First-principles data

a C dangling bond (backed by three Si) with added Cl near the interface of Al2O3 on 4H-SiC(0001), 1.1 Å into the 4H-SiC from interface 2, the C face, (000-1), of 4H-SiC against Al2O3 by HSE06 (remark: one site in one model; the passivant doesn't stay bonded at the defect; the defect moves or rebonds away from this site; its depth differs with its charge; this method missed its lab check) -> isotropic part of the C1̄3 hyperfine tensor on the atom with the most spin, charge state -1 92.9 MHz
interstitial carbon close to the interface of SiO₂ with the (11̄00) face of 4H-SiC, 6.2 Å into the 4H-SiC from interface 2, bonded to 1 C + 2 Si at charge +2, bonded to 4 Si at charge -2 by HSE06 (remark: one site in one model; this method missed its lab check) -> isotropic part of the C1̄3 hyperfine tensor on the atom with the most spin, charge state 0 18.4 MHz
C on Ga's site with added H near the interface of SiO2 on the polar faces of GaN, 3.7 Å into the GaN from interface 1, the Ga face, (0001), of GaN against SiO2 by HSE06 (remark: one site in one model; the passivant doesn't stay bonded at the defect; this method missed its lab check) -> isotropic part of the C1̄3 hyperfine tensor on the atom with the most spin, charge state +1 209.9 MHz
near-interface C_Hf in an a-HfO₂/a-SiO₂ stack, 0.1 Å into the amorphous SiO2 from interface 2, at a site bonded to 7 O by HSE06 (remark: one site in one model; this method missed its lab check) -> isotropic part of the C1̄3 hyperfine tensor on the atom with the most spin, charge state -3 53.6 MHz